Simulation summary

Formula & Case & Functional & Remark & Si 2p CLS vs. the mean BE inside defect-free 4H-SiC [eV] \\
\hline
nitrided SiO$_2$ film on the polar 4H-SiC surfaces & Si atom (bonded to 4 O at 1.57 to 1.79 Å; 2.8 Å from the defect's centre; 5.0 Å into the amorphous SiO2 from the interface at the C face (000-1) of 4H-SiC) at an O vacancy (charge +2; 2.3 Å into the amorphous SiO2 from the interface at the C face (000-1) of 4H-SiC) in a stack & HSE06 ΔSCF & atoms' shifts narrowly missed their lab check; one small model of the interface; the frozen core made Si's shifts 12% too large in test molecules; includes this model's interface dipole; not converged with the cell's size & 4.60 \\